HSE06 gives a complex of vanadium incorporated on the Si sublattice and F incorporated on the C sublattice in 4H-SiC (4H polytype, charge 0, spin 1, on the hexagonal site of Si and the quasi-cubic site of C, about Cs symmetry, nucleus: C with 3 Si at 1.85 to 1.87 Å and 1 V at 2.01 Å, 2.01 Å from the atom with the most spin, mean of 2 alike) a smallest-magnitude principal value of the ¹³C hyperfine tensor of -13.6 MHz, a ¹³C hyperfine principal value A<sub>2</sub> (intermediate in magnitude) of -14.6 MHz, an A(¹³C) principal value (largest in magnitude) of -15.2 MHz and a core polarisation term of the ¹³C isotropic HFCC of 2.49 MHz.

HSE06 on r2SCAN geometries predicts that an O atom (neighbours Ga at 2.00 Å (which has 4 O), Ga at 2.01 Å (6 O), In at 2.18 Å (5 O), In at 2.22 Å (5 O); 2.34 Å from the defect) at interstitial H (charge -1; as H on metal; nearest metals Ga at 1.8 Å, In at 1.9 Å, Ga at 2.5 Å, Ga at 2.9 Å and Ga at 3.1 Å) in amorphous ternary oxide containing indium and gallium in a mole ratio of 2 to 1 (remark: such values missed their lab check; a learned potential made the glass; usually not the lowest form at this charge) has an oxygen-17 quadrupolar coupling C_Q of 1.96 MHz and an EFG asymmetry parameter η of 0.58.

HSE06 on r2SCAN+rVV10 geometries predicts that a bilayer of WSiGeN4 (N-Si-N-W-N-Ge-N from the bottom) on MoSi2N4 in AbBcBbA CbBaBbC stacking (stacking written from the bottom layer up, anion sites capitalized, lattice mismatch fully accommodated by strain) (remark: not checked against measurements) has a calculated E<sub>g</sub> of 1.82 eV.

CCSD(T)//ωB97X-D3(BJ) predicts that the gas-phase dissociative electron attachment e⁻ + MnCpF → MnF + Cp⁻ (remark: not checked against measurements) has a thermochemical reaction threshold ΔE(0 K) of 1.58 eV.

r2SCAN with half a core hole gives an O atom (neighbours Ga at 1.84 Å (which has 4 O), Ga at 1.86 Å (4 O), Zn at 1.95 Å (4 O)) in amorphous ternary oxide containing gallium and zinc in a mole ratio of 1 to 1 (quenched sample #8, defects: none, rearranged to lower energy, broadening: 1 eV, energy calibration: measured ZnO peak) (remark: not checked against measurements; a learned potential made the glass) a cross section at the 1st of 3 maxima in the O K-edge NEXAFS spectrum of 0.91 Mb, a X-ray absorption cross-section σ at the 2nd of 3 O K-edge peaks of 1.57 Mb and an O K-edge XANES intensity at the top of peak 3 of 3 (as a cross section) of 0.43 Mb.

r2SCAN+rVV10 on rescaled r2SCAN geometries gives the He interstitial in tetragonal WSi<sub>2</sub> [I4/mmm] (at 1 bar He, assuming no compound formation) (remark: not checked against measurements) a log10 of the equilibrium concentration of dissolved He in atoms per host atom at 100 °C of -86.6, a log10 of the equilibrium concentration of dissolved He in atoms per host atom at 400 °C of -51.0 and a log10 of the equilibrium concentration of dissolved He in atoms per host atom at 800 °C of -34.6.

ωB97X-D3(BJ) predicts that the gas-phase ligand exchange Ti(CH3)2Cl2 + Al(CH3)3 → Ti(CH3)3Cl + Al(CH3)2Cl has a 298 K reaction entropy at 1 bar of 17.8 J/(mol K) and a vibrational zero-point term in Δ<sub>r</sub>H of -3.2 kJ mol⁻¹.

r2SCAN predicts that O interstitial defect in the vicinity of the orthorhombic Hf<sub>0.5</sub>Zr<sub>0.5</sub>O<sub>2</sub>(100)/a-Al<sub>2</sub>O<sub>3</sub> interface (4.7 Å into the orthorhombic Hf0.5Zr0.5O2 from interface 2, bonded to 1 Hf + 2 Zr at charge 0, bonded to 2 Hf + 2 Zr at charge -2) (remark: one site in one model; a metastable level in HSE06; the defect moves or rebonds away from this site; its depth differs with its charge; the same calculation in HSE06 missed its lab check) has a trap energy above the o-Hf<sub>0.5</sub>Zr<sub>0.5</sub>O<sub>2</sub> valence band maximum, 0/-1 transition of 1.84 eV and a trap energy above the o-Hf<sub>0.5</sub>Zr<sub>0.5</sub>O<sub>2</sub> valence band maximum, -1/-2 transition of 1.12 eV.

r2SCAN-D4/SMD//B3LYP-D4 predicts that aqueous-phase scission of the indium–oxygen bond in InF<sub>2</sub>(H<sub>2</sub>O)-OIn(OH)<sub>2</sub>(H<sub>2</sub>O) (a molecular model for In<sub>2</sub>O<sub>3</sub>) by the HF<sub>2</sub>⁻ ion (with 3 extra explicit water molecules and 1 M etchant, route where the new group first attaches to the metal) (remark: this method missed its lab check; the change with temperature is unreliable; the metal has fewer neighbors than in many solids, so may react far more easily than its film; the metal may hold too few waters; ωB97M-V's barriers on metals are below measured ones; forms with a further bridge, which can be much lower, were left out) has a log10(k<sub>Eyring</sub>/s⁻¹) per bond at 80 °C with 1 mol/L etchant of 6.4.

HISS predicts that Ag incorporated on the In sublattice in cubic In<sub>2</sub>O<sub>3</sub> (6-fold O-coordinated In site, mean distance 2.18 Å, total magnetic moment 0 μB for q = +2 and 1 μB for q = +1) (remark: the host itself traps this carrier about as well; this method missed its lab check) has an ε(+/2+) − E<sub>v</sub> of 0.72 eV and an E<sub>c</sub> − ε(+/2+) of 2.83 eV.

r2SCAN+rVV10 predicts that a gain peak (mostly the rock of CH3 bonded to N; the lower in wavenumber of 2 such) in the infrared difference spectrum (after less before, reacting groups only, field normal to the surface, 20 cm-1 line width) of the step O-SiMe3* + Sn(NMe2)4 → O-Sn(NMe2)3* + SiMe3(NMe2) (earlier: SiMe3(NMe2) binds at O-H and loses NMe2 as HNMe2) on α-cristobalite SiO2(101) with 4.9 single silanols per nm² (1.6 nm² cell) (remark: such values missed their lab check in r2SCAN+rVV10; the product may have lower forms) has a harmonic frequency of 1110 cm⁻¹.

HISS predicts that As on O's site in wurtzite ZnO [P63mc] (net spin 0 μB at charge +5 and 1 μB at charge +4, in a metastable form at charge +5) (remark: it has rearranged away from the named sites; one charge is never the lowest (negative U); the same atoms are lower as another defect; an unsure charge correction) has an offset ΔQ of the potential energy curve minima for charge states +5 and +4 of 12.52 amu^½ Å and a maximum atomic displacement between charge states +5 and +4 of 1.18 angstrom.

PBEsol on r2SCAN geometries predicts that the Os interstitial in orthorhombic Mo<sub>2</sub>C [Pbcn] (remark: not checked against measurements) has a solution energy of Os relative to bulk Os of 6.29 eV.

r2SCAN predicts that N on As's site next to a vacancy of As in zinc-blende AlAs [F-43m] (in the lowest form on its migration path) (remark: not checked against measurements) has a lowest of the three principal elastic dipole components, charge -1, Fermi level pinned to the VBM (positive = lattice dilation) of -32.2 eV, an intermediate principal double-force moment of the defect (elastic dipole, positive = expansive), charge -1, Fermi level at the top of the valence band of -30.2 eV and a P<sub>1</sub> in the -1 charge state for E<sub>F</sub> = E<sub>v</sub> (elastic dipole principal values ordered P<sub>1</sub> ≥ P<sub>2</sub> ≥ P<sub>3</sub>, positive for dilatation of the crystal) of -17.1 eV.

optB88-vdW on rev-vdW-DF2 geometries gives an ordered monolayer of the carboxylic acid C12H25NO2 (R-COOH → RCOO* + ½ H2, R = 11-aminoundecyl) on clean platinum (111) surface (1-molecule cell, 5 molecules/nm²) (remark: not checked against measurements) a grafting energy per molecule from the vapour onto the ungrafted surface (favourable when negative) of -1.65 eV.

harmonic transition-state theory on rev-vdW-DF2 gives the reaction N<sub>2</sub>H<sub>4</sub>* + F* → NH<sub>2</sub>NH* + HF* on Mo(321) precovered with 10.8 F per nm² (A = 1.11 nm²) (remark: this method missed its lab check on clean surfaces' barriers) a log₁₀(k_−1/s⁻¹), reverse step, per site with θ = 1 for each reacting adsorbate, T = 300 °C of 7.5.

PBEsol ΔSCF on r2SCAN geometries predicts that P on Si's site next to Y on Zr's site in ZrSiO4 [I41/amd] (charge 0, atom: P with 4 O at 1.53 to 1.55 Å, part of the defect) (remark: such values missed their lab check, which had only other elements) has a P 2p core-level binding energy shift relative to substitutional P on the Si site in charge state +1 of -0.39 eV.

HSE06 ΔSCF on r2SCAN+rVV10 geometries gives an N atom (bonded to 2 C and Hf, and to Al of the surface; one of 2 alike) of adsorbed HfCp(NMe2)3 (with a ligand detached from its metal) on pristine AlN (10-10) facet (adsorption density 0.59 nm⁻²) (remark: its lab check passed, but had no case like this; partly dissociated, with a bond stretched by over 18%; at best metastable, as a reacted form is lower) a N 1s binding energy shift relative to the substrate peak of 2.67 eV.

PBEsol gives Mg and Zr co-doped wurtzite GaN (16.7% and 16.7% of cation sites, respectively) ((0001) film with ε<sub>xx</sub> = ε<sub>yy</sub> = -2% in the film plane, one Ga<sub>32</sub>Mg<sub>8</sub>Zr<sub>8</sub>N<sub>48</sub> SQS supercell, all dipoles reversed together via the layered hexagonal structure) (remark: the same calculation in r2SCAN+rVV10 missed its lab check; real films switch at far lower fields) an intrinsic E<sub>c</sub> from the steepest slope of the path (forward) of 33.0 MV/cm and an intrinsic switching field from the maximum slope of the energy path, backward of 33.0 MV/cm.

r2SCAN molecular dynamics predicts that the N recoil in hexagonal GaN [P6<sub>3</sub>mc] (WZ, PKA coordinated by 4 Ga, 192 atoms, 0 K, [-0.79 -0.21 1 -0.34] recoil, 40° to a PKA→bonded neighbor vector, impact parameter b = 1.2 Å for Ga 1.5 Å downrange, single run, E<sub>PKA</sub> = 42.8 eV) has a potential energy relative to the perfect crystal at 2.32 fs of 3.27 eV, a potential energy relative to the perfect crystal at 3.73 fs of 8.02 eV, a potential energy relative to the perfect crystal at 5.2 fs of 11.71 eV, a potential energy relative to the perfect crystal at 7.88 fs of 11.46 eV, a potential energy relative to the perfect crystal at 11.75 fs of 15.09 eV and a potential energy relative to the perfect crystal at 17.07 fs of 17.08 eV.

ωB97M-V//r2SCAN+rVV10 predicts that the reaction NH3(g) → NH2* + H* (dissociative adsorption; NH2 goes to the Sc atom and H to the N atom) at two bonded surface atoms (bare Sc and bare N) on adsorbate-free GaN(10-10) (surface supercell of 1.32 nm²) (remark: not checked against measurements) has an E<sub>ads</sub> of the unreacted molecule (negative = bound) of -1.60 eV and a reaction energy from separated reactants to product of -2.01 eV.

r2SCAN gives cubic AlCo [Pm-3m] (uniaxial tension along [100] superimposed on a constant hydrostatic pressure of 4 GPa, other stress components relaxed, stress and strain relative to the hydrostatic state) (remark: run without spin, though a magnetic state lies lower at the highest stress) a transverse strain along [010] at 15% tensile strain of -4.3 %, a transverse strain along [010] at 17.5% tensile strain of -5.1 %, a transverse strain along [010] at 20% tensile strain of -5.8 %, a transverse strain along [010] at 22.5% tensile strain of -6.5 % and a transverse strain along [010] at 25% tensile strain of -7.1 %.

transition-state theory on rev-vdW-DF2//r2SCAN+rVV10 predicts that the reaction Si2H6(g) → SiH3* + SiH3* (dissociative adsorption; SiH3 goes to the In adatom and SiH3 to the In rest atom) at an adatom and the nearest rest atom (bare In and bare In) on clean In-adatom InN(0001)-(2×2) surface (surface supercell of 1.30 nm²) (remark: r2SCAN+rVV10 missed its lab check on barriers; a lower path may exist; its electronic state is in doubt; the surface has already gained unpaired spins) has a base-10 logarithm of the rate constant (s⁻¹) at 400 °C, with the adsorbed state as the initial state of 5.7, a base-10 logarithm of the rate constant (s⁻¹) at 550 °C, with the adsorbed state as the initial state of 6.9 and a base-10 logarithm of the rate constant (s⁻¹) at 700 °C, with the adsorbed state as the initial state of 7.8.

r2SCAN ΔSCF on HSE06 geometries predicts that an O atom (bonded to 1 H at 0.98 Å and 2 Al at 1.80 to 1.81 Å; bonded to the added H; 0.5 Å into the amorphous SiO2 from the interface) at interstitial H (charge +1; 1.5 Å into the amorphous SiO2 from the interface) in a stack of amorphous Al<sub>2</sub>O<sub>3</sub> film on amorphous SiO<sub>2</sub> (remark: atoms' shifts narrowly missed their lab check; one small model of the interface; includes a wider rearrangement of the stack) has an O 1s chemical shift relative to the same atom in the absence of the defect of 1.87 eV.

RPBE ΔSCF on r2SCAN+rVV10 geometries predicts that an N atom (in a molecule with no bond to the surface; bonded to H, C and N) of intact adsorbed benzotriazole on 1 ML H(fcc)/Ru(0001) (adsorption density 0.99 nm⁻²) (remark: its lab check passed, but had no case like this; a charge-transfer final state, so the main line may lie higher) has a N 1s binding energy (referenced to the Fermi level, calibrated to one measured line) of 400.61 eV.

r2SCAN with half a core hole gives an O atom (neighbours Ga at 1.80 Å (which has 4 O), Ga at 1.89 Å (4 O), Zn at 2.14 Å (5 O)) in In-Ga-Zn oxide (amorphous, 2:3:1 metal atomic ratio) (non-defective cell, melt-quench realization 7, spectrum broadened by 1 eV, photon energies calibrated using the experimental ZnO peak) (remark: such values missed their lab check; a learned potential made the glass) an oxygen K-edge XAS onset (0.25 Mb cross-section threshold) of 532.27 eV, an O K-edge XAS centroid (528–548 eV) of 538.97 eV, an O K-edge XANES peak energy (peak 1 of 3) of 534.6 eV, an O K-edge absorption peak energy (2nd of 3 peaks) of 537.5 eV and an energy of the 3rd of 3 absorption maxima at the oxygen K edge of 544.7 eV.

ωB97X-D3(BJ) predicts that the reactant complex of the gas-phase ligand exchange SiH(N(CH3)2)3 + Zn(C2H5)2 → Si(CH2CH3)(N(CH3)2)3 + ZnH(C2H5) (2S+1 = 1) has a Si-H bond length (bond that breaks during the reaction) of 1.49 angstrom, a bond order (Mayer) of the Si–H bond broken on going from reactants to products of 0.99, a Zn-C bond length (bond that breaks during the reaction) of 1.99 angstrom, a bond order (Mayer) of the Zn–C bond broken on going from reactants to products of 0.99, a Si–C distance (bond formed in the reaction) of 3.96 angstrom and a MBO of the Si–C bond that forms in the reaction of 0.00.

r2SCAN-D4//ωB97X-D3(BJ) predicts that the product complex of the vapor-phase ligand redistribution RuF5 + SiH(CH3)3 → RuHF4 + SiF(CH3)3 (quartet electronic state) (remark: not checked against measurements) has a H − H(separated reactants) at 298 K of -244.7 kJ mol⁻¹.

r2SCAN gives (10-10) cleavage of hexagonal Cd [P6<sub>3</sub>/mmc] (bulk interplanar distance at the cut d = 1.71 Å) a decohesion energy without relaxation at a separation of 0.15 Å beyond the equilibrium interplanar spacing of 0.045 J m-2, a decohesion energy without relaxation at a separation of 0.3 Å beyond the equilibrium interplanar spacing of 0.152 J m-2, a decohesion energy without relaxation at a separation of 0.45 Å beyond the equilibrium interplanar spacing of 0.288 J m-2, a decohesion energy without relaxation at a separation of 0.51 Å beyond the equilibrium interplanar spacing of 0.345 J m-2, a decohesion energy without relaxation at a separation of 0.6 Å beyond the equilibrium interplanar spacing of 0.431 J m-2 and a decohesion energy without relaxation at a separation of 0.8 Å beyond the equilibrium interplanar spacing of 0.609 J m-2.

r2SCAN predicts that Si on Hf's site next to interstitial Cu in monoclinic HfO2 [P21/c] (charge -1, atom: O with 1 Si at 1.69 Å and 2 Hf at 2.09 to 2.15 Å, 1.7 Å from the defect) has a ground-state q<sub>Bader</sub>(O) of -1.49 e and a defect-induced change in the Bader charge on oxygen of -0.19 e.

PW6B95-D3(BJ)//ωB97X-D3(BJ) predicts that the reactant complex of the gas-phase oxidative addition Rh(C2H4)(acac) + CH3OH → RhH(C2H4)(CH3O)(acac) (singlet; acac: acetylacetonate) (remark: not checked against measurements) has a H − H(separated reactants) at 298 K of -95.1 kJ mol⁻¹.

HISS predicts that a trivalent silicon center (three Si-Si back bonds) plus added oxygen near the (001) Si/HfSiO<sub>4</sub> boundary (distance from interface 2 0.6 Å, within Si, underside (001) face adjoining HfSiO<sub>4</sub>) (remark: one site in one model; the site was built around H, so may be tight; a lower structure may be missing; the passivant also bonds to other atoms; includes a wider rearrangement of the stack; not checked against measurements) has a passivation reaction energy referenced to molecular O<sub>2</sub> (E<sub>F</sub> at Si mid-gap, negative = exothermic) of -2.82 eV and a passivation energy E<sub>pass</sub> (H<sub>2</sub>O in, H<sub>2</sub> out, negative = exothermic) at midgap Fermi level of Si of -0.07 eV.